1. F-terminated m-HfO2(-111) (18.3 F nm⁻²), ligand transfer F* + PCl3 → Cl* + PFCl2, which hands Cl to a top Hf atom (originally bonded to 5 F and 3 O), 1.31 nm² cell: r2SCAN+rVV10 (remark: other bonds change too; the product has a lower form; the starting site has a lower form; the surface is metastable, as it has a lower form) length of the newly formed Cl-Hf bond in the product 2.60 Å